Computed values

Crystal	System	Functional	Remark	Result
rupture of the Si–N linkage upon H₂F₃⁻ attack on Si(NHSiH₃)(NH₂)₂–NH₂ (a molecular model of silicon nitride) in aqueous media	3 further explicit waters, etchant at 1 mol/L, associative path	LC-ωPBE-D3(BJ)/SMD//B3LYP-D4	this method missed its lab check; ωB97M-V's Si-N barriers are far below those from measured etch rates	ΔG‡ at 25 °C (maximum rise in G from the reactants or any prior minimum) 28.8 kJ mol⁻¹; log10 of the reaction rate per bond in 1/s from the Eyring equation at 25 °C with 1 M etchant 7.7
IrF dissociation step (IrF(a) → Ir(a) + F(a)) on Ir(111) with an existing silicon adlayer of 16.5 atoms/nm²	1.03 nm² cell	RPBE//rev-vdW-DF2	the surface itself rearranges; the layer rearranges into a lower form than its reference; the layer has a lower arrangement that the search missed; counts from the reactant's rearranged layer; the top may be too high, as its layer is in a higher form than the reactant's; the layer is metastable	reaction barrier measured from the adsorbed reactant 0.34 eV
H₂O* → OH* + H* on EtCp-precovered Ru(10-15) (1.8 EtCp/nm²)	1.69 nm² cell	harmonic transition-state theory on optB88-vdW//rev-vdW-DF2	the same calculation in rev-vdW-DF2 missed its lab check on clean surfaces' barriers	log10(k1/s⁻¹), forward step, T = 200 °C 7.8; log10(k1/s⁻¹), forward step, T = 300 °C 8.7; log10(k1/s⁻¹), forward step, T = 400 °C 9.3; log10(k_rev/s⁻¹) at 300 °C, per site at unit coverages 1.1
amorphous Hf2Si2O5N2	one Ar atom, at one cell's bottleneck, in a ring of 1 Hf, 5 Si, 4 N and 2 O atoms, centred 2.06 Å from the nearest atom of the undisturbed glass, closest contact Ar to O 2.43 Å	r2SCAN on r2SCAN+rVV10 geometries	not checked against measurements; a learned potential made the glass	ETS − E_gas for permeation (TS: highest point of the easiest path through the glass, gas: free-gas reference state) 3.35 eV